First-principles data

Si(100)-(2×1):F with F–Si–Si–F dimers, surface Si atom (bonded to F and 2 Si, and to O of the adsorbate; 1.4 Å below the adsorbate-free surface's top heavy atom) beside reacted acetic acid (inserted into a surface Si-Si bond), adsorbate coverage of 0.85 per nm²; r2SCAN ΔSCF on r2SCAN+rVV10 geometries (remark: other products may be lower); core-level Si 2p3/2 binding energy (from the vacuum level of the adsorbate-free surface, calibrated to one measured line) 107.39 eV; core-level Si 2p3/2 binding-energy shift (relative to the substrate's own line) 1.85 eV; initial-state part of the Si 2p3/2 shift (relative to the substrate's own line) 1.02 eV; final-state (screening) part of the Si 2p3/2 shift (relative to the substrate's own line) 0.83 eV